Computed values

Calculations on an isolated Cu solute atom in monoclinic Ti8CN2 (C2/m) with r2SCAN yield an enthalpy of solution of Cu of 1.83 eV, an enthalpy of solution of Cu at saturation of 2.18 eV, a V(cell with one Cu solute) − V(pristine cell) of -4.6 Å3 and a ΔH_sol(saturation) − ΔH_sol(elemental reference) of 0.35 eV.